Computed values

TlCaHfF7 in Cmcm was studied in r2SCAN shifted to the HSE06 gap, where its zero-frequency electronic refractive index equals 1.58, its clamped-ion dielectric permittivity ε(∞) equals 2.51, its optical constant n at 589 nm equals 1.60, its long-wavelength refractive-index anisotropy equals 0.009, its birefringence value (Δn) at λ = 589 nm equals 0.010 and its Abbe number Vd equals 53.
Within r2SCAN+U+rVV10, NaNpVCl6 in P-31c, trigonal is found to have an energy above hull (E_hull) of 58 meV atom⁻¹, a mass density of 3.77 g/cm^3 and a ΔEf with SOC of -2.009 eV/atom.
Within r2SCAN+U, Sr2CoInO5 in Cmc21, orthorhombic is found to have an electric field gradient Vzz at Co of 12.9 ×10²¹ V/m², a ηQ(Co) of 0.82, a modulus of the cobalt nuclear quadrupole coupling e²Qq/h of 131 MHz, a highest-frequency Co NQR line of 26.0 MHz, an electric field gradient Vzz at In of 5.40 ×10²¹ V/m² and a ηQ(In) of 0.72.
BaMgCu in P-62m, hexagonal was studied in r2SCAN, where its interband ε2 at 0.5 eV equals 83, its interband ε2 at 0.75 eV equals 52, its interband ε2 at 1 eV equals 32, its interband ε2 at 1.25 eV equals 15, its interband ε2 at 1.5 eV equals 18 and its interband ε2 at 2 eV equals 12.